formula & space group & case & functional & calculated direct band gap [eV] & measured \\
\hline
SnSiO$_4$ & Pc, monoclinic & +4.5% biaxial strain in the (001) plane, other dimensions held & DFT-r2SCAN & 3.916 & - \\
InAl$_3$As$_4$ & Pm, monoclinic & on the lattice of GaAl3As4 & B3LYP & 2.583 & - \\
SnSSe & P3m1 & on the lattice of GeSSe & PBEsol0 & 2.724 & - \\
MgGaInO$_4$ & Imma, orthorhombic & - & HSE06@PBE & 3.781 & - \\
CsCl-type CsAu & Pm-3m & at 2 GPa & B3LYP & 2.087 & - \\
BaPbHf$_2$O$_6$ & P4/mmm, tetragonal & -2.4% biaxial strain in the (001) plane, other dimensions held & DFT-r2SCAN & 4.166 & - \\
AlBNAs & P-6m2 & - & HSE06@PBE & 1.032 & - \\
Cu2O & Pn-3m & - & HSEsol & 2.040 & band gap 2.1 eV (direct) \\
In$_3$GaP$_3$As & Amm2, orthorhombic & - & HSE06+D3(BJ) & 1.290 & - \\
WMoSSe$_3$ & P3m1, trigonal & - & PBE+D3(BJ) & 1.488 & - \\
Ba$_2$SrSn$_3$O$_9$ & P-3m1, trigonal & on the lattice of Ba2SrTi3O9 & DFT-PBE & 2.293 & - \\
scheelite-type NaReO$_4$ & - & +3.6% biaxial strain in the (001) plane & HSE06@PBE & 5.321 & - \\
Ca3AsSb & Pm-3m & - & PBE0 & 1.648 & - \\
Li2TaNbO6 & C2 & +3% uniaxial strain along [001], other dimensions held & PBE0@PBE & 6.704 & - \\
LuNbO$_4$ & P-4m2, tetragonal & - & DFT-HSE06 & 3.448 & - \\
Mo4S3Se5 & P3m1 & +1.6% biaxial strain in the (0001) plane & DFT (LDA) & 0.949 & - \\